Simulation summary

Calculations on the reaction N-[C4H8O]* + HfCp(NMe2)3 → N-Hf(C5H5)(NMe2)2* + [C4H8O]NMe2* (HfCp(NMe2)3 = (cyclopentadienyl)tris(dimethylamido)hafnium) at a full inhibitor layer of butanal (bound by butanal → C4H8O*; 0.9 per nm²) on amorphous Si3N4 film surface with NH2 and NH site densities of 4.3 and 4.3 nm⁻², respectively (1.16 nm² cell) with HSE06-D3(BJ)//r2SCAN+rVV10 (remark: not checked against measurements; a structure isn't fully relaxed; from a constrained structure, not a true saddle; its edge-sharing tetrahedra may be unusually reactive; one patch of a glass that a learned potential made; the slab has a lower form) yield an E_TS − E(separated reactants) of 4.66 eV and an energy barrier with respect to the adsorbed state of 5.94 eV. With r2SCAN+rVV10, we obtain for the reaction HfCp2Cl2 → C10H9Cl2Hf* + H* (by C-H scission; HfCp2Cl2 = dichlorobis(cyclopentadienyl)hafnium) at a full inhibitor layer of (dimethylamino)trimethylsilane (bound by SiMe3(NMe2) → SiC5H14N* + ½ H2; 2.0 per nm²) on clean (110) surface of tungsten (1.48 nm² cell) (remark: not checked against measurements; the inhibitors move aside, over an unknown barrier; the top may be a constrained point on the way into the layer) an E_TS − E(separated reactants) of -0.01 eV and a change in transition-state energy on inhibition, inhibited minus uninhibited, most favourable site on each surface of 2.33 eV. Calculations on the reaction O-H* + MoCl5 → O-MoCl4* + HCl on a-Al2O3 (7.2 OH/nm²) (1.11 nm² cell) with HSE06-D3(BJ)//r2SCAN+rVV10 (remark: r2SCAN+rVV10 missed its lab check on barriers; a higher saddle may lie on the way; one patch of a glass that a learned potential made; other bonds change too; the slab has a lower form) yield an E_TS − E(separated reactants) of -1.45 eV. Calculations on the reaction Hf(NMe2)4 → Hf(NMe2)3* + NMe2* (Hf(NMe2)4 = tetrakis(dimethylamido)hafnium) at a full inhibitor layer of 1-octanethiol (bound by OctSH → C8H17S* + ½ H2; 6.1 per nm²) on clean (111) surface of copper (1.48 nm² cell) with optB88-vdW//r2SCAN+rVV10 (remark: not checked against measurements; a structure isn't fully relaxed; a surface atom is drawn up, over an unknown barrier; from a constrained structure, not a true saddle; its electronic state is in doubt) yield an E_TS − E(separated reactants) of 2.85 eV and an energy barrier with respect to the adsorbed state of 3.57 eV. With ωB97M-V//r2SCAN+rVV10, we obtain for the reaction Hf(NMe2)4 → HfC8H24N4(H)* (in which the surface's O-H bond parts, with what it took from the surface in brackets; Hf(NMe2)4 = tetrakis(dimethylamido)hafnium) at a full inhibitor layer of trichloro(propyl)silane (bound by Si(nPr)Cl3 + H* → SiC3H7Cl2* + HCl; 2.5 per nm²), less one molecule per cell, on a-HfO2 (6.7 OH/nm²) (1.19 nm² cell) (remark: not checked against measurements; one patch of a glass that a learned potential made) an E_TS − E(separated reactants) of -0.87 eV, an energy barrier with respect to the adsorbed state of 0.25 eV and a change in transition-state energy on inhibition, inhibited minus uninhibited, most favourable site on each surface of 1.77 eV. With r2SCAN+rVV10, we obtain for the reaction Si-O + H2O → Si-OH + H-O of one molecule with one Si-O bond in amorphous SiOCN with 11% H (modelled as Si40O40N18C10H14) (mean over 3 typical bonds) (remark: barely checked against measurements; the glass is a bond-switching model; probably about 0.2 eV too low, to judge by coupled cluster on molecules; at some sites the attacked bond doesn't fully break) an energy of the transition state with respect to the separated reactants (free molecule and glass) of 1.45 eV and an activation energy E_a from the lowest-energy pre-reaction state at the bond of 2.11 eV. Calculations on the reaction [C6H5N]H* + HfCpCl3 → [C6H5N]Hf(C5H5)Cl2* + HCl (HfCpCl3 = trichloro(cyclopentadienyl)hafnium) at a full inhibitor layer of aniline (bound by aniline → C6H6N* + ½ H2; 1.9 per nm²) on clean (0001) surface of ruthenium (1.57 nm² cell) with optB88-vdW//r2SCAN+rVV10 (remark: not checked against measurements; a higher saddle may lie on the way; from a constrained structure, not a true saddle; the true top may be higher) yield an E_TS − E(separated reactants) of -0.42 eV and an energy barrier with respect to the adsorbed state of 1.76 eV. With r2SCAN+rVV10, we obtain for the reaction SiH2(g) + CH3* → CH2(SiH3)* (insertion in a surface bond) at a surface Si atom at a step's edge on 4H-SiC(000-1) with bilayer-height steps and H termination away from the reaction site (a neighbouring Si bears H, 2.62 nm² cell) (remark: not checked against measurements; a structure isn't fully relaxed) a saddle-point energy relative to the separated reactants of 0.34 eV. With optB88-vdW//r2SCAN+rVV10, we obtain for the reaction [C5H6N]* + Ru(tmm)(CO)3 → [C5H6N]Ru(tmm)(CO)2* + CO (Ru(tmm)(CO)3 = tricarbonyl(trimethylenemethane)ruthenium) at a full inhibitor layer of pyridine (bound by pyridine + H* → C5H6N*; 1.4 per nm²), less one molecule per cell, on a-TiO2 (4.1 OH/nm²) (1.46 nm² cell) (remark: not checked against measurements; an unconfirmed saddle; one patch of a glass that a learned potential made) an E_TS − E(separated reactants) of 1.21 eV and an energy barrier with respect to the adsorbed state of 2.02 eV. Calculations on the reaction Si-C + HF → Si-F + H-C of one molecule with one Si-C bond in organosilicate glass (SiCOH) with CH2 as a quarter of its bridges (modelled as Si32C16O48H32) (at one 1.87 Å bond picked for a low product, with the attacked Si bonded to 2 O and 2 C, and the leaving C to 2 H and 2 Si at angles of 107°, 111° and 116° to the bond) with r2SCAN on r2SCAN+rVV10 geometries (remark: barely checked against measurements; the glass is a bond-switching model; probably about 0.2 eV too low, to judge by coupled cluster on molecules) yield an energy of the transition state with respect to the separated reactants (free molecule and glass) of 1.35 eV and an activation energy E_a from the lowest-energy pre-reaction state at the bond of 1.76 eV. Calculations on the reaction Mo(PhEt)2 → Mo(PhEt)* + PhEt* (Mo(PhEt)2 = bis(ethylbenzene)molybdenum) at a full inhibitor layer of butylphosphonic acid (bound by BuPO3H2 → PC4H10O3* + ½ H2; 5.9 per nm²) on clean (110) surface of molybdenum (1.54 nm² cell) with rev-vdW-DF2//r2SCAN+rVV10 (remark: not checked against measurements; a structure isn't fully relaxed; a surface atom is drawn up, over an unknown barrier; from a constrained structure, not a true saddle; its electronic state is in doubt) yield an E_TS − E(separated reactants) of 8.68 eV, an energy barrier with respect to the adsorbed state of 9.11 eV and a change in transition-state energy on inhibition, inhibited minus uninhibited, most favourable site on each surface of 11.58 eV. Calculations on the reaction O-H* + CoCp2 → O-Co(C5H5)* + CpH (CoCp2 = bis(cyclopentadienyl)cobalt) at a full inhibitor layer of (dimethylamino)trimethylsilane (bound by SiMe3(NMe2) + H* → SiC3H9* + C2H7N; 0.7 per nm²) on methylated amorphous SiO2 (a model of SiOCH), with 2.8 Si-CH3 and 1.4 OH per nm² (1.45 nm² cell) with optB88-vdW//r2SCAN+rVV10 (remark: not checked against measurements; one patch of a glass that a learned potential made; the slab may have a lower form) yield an E_TS − E(separated reactants) of 0.79 eV, an energy barrier with respect to the adsorbed state of 1.56 eV, a change in transition-state energy on inhibition, inhibited minus uninhibited, most favourable site on each surface of 0.50 eV, a reaction energy to the adsorbed products, relative to the separated reactants of -0.08 eV and a ΔE, separated reactants → separated products of 1.20 eV. With r2SCAN on r2SCAN+rVV10 geometries, we obtain for the reaction Zr-O + H2 → Zr-H + H-O of one molecule with one Zr-O bond in glassy ZrO2 (at one 2.02 Å bond picked as typical, with the attacked Zr bonded to 7 O, and the leaving O to 3 Zr at angles of 107° and 145° to the bond) (remark: barely checked against measurements; a learned potential made the glass; other bonds change too; probably about 0.2 eV too low, to judge by coupled cluster on molecules; the search is unsure in glasses with a metal; the attacked bond doesn't fully break) an energy of the transition state with respect to the separated reactants (free molecule and glass) of 2.37 eV. With optB88-vdW//r2SCAN+rVV10, we obtain for the reaction [C4H9S]* + Ru(tmm)(CO)3 → [C4H9S]Ru(tmm)(CO)2* + CO (Ru(tmm)(CO)3 = tricarbonyl(trimethylenemethane)ruthenium) at a full inhibitor layer of butanethiol (bound by BuSH + OH* → C4H9S* + H2O; 5.6 per nm²), less one molecule per cell, on Cu2O(100) with 5.6 bridging OH/nm² (model of native copper oxide) (1.43 nm² cell) (remark: not checked against measurements; from a constrained structure, not a true saddle) an E_TS − E(separated reactants) of 3.68 eV and an energy barrier with respect to the adsorbed state of 4.42 eV. Calculations on the reaction MoCl5 → MoCl4* + Cl* at a full inhibitor layer of pivalic acid (bound by tBuCOOH → C5H9O2* + ½ H2; 3.9 per nm²), less one molecule per cell, on pristine TiN(100) (1.78 nm² cell) with r2SCAN+rVV10 (remark: not checked against measurements) yield an E_TS − E(separated reactants) of -1.44 eV and a change in transition-state energy on inhibition, inhibited minus uninhibited, most favourable site on each surface of 4.19 eV. With r2SCAN+rVV10, we obtain for the reaction MoCl5 → MoCl4* + Cl* at a full inhibitor layer of acetic acid (bound by AcOH → C2H3O2* + H*; 3.2 per nm²) on bare C54-TiSi2(001) (1.57 nm² cell) (remark: not checked against measurements; an unconfirmed saddle; the slab has a lower form) an E_TS − E(separated reactants) of -1.57 eV, an energy barrier with respect to the adsorbed state of 0.24 eV and a change in transition-state energy on inhibition, inhibited minus uninhibited, most favourable site on each surface of 5.68 eV.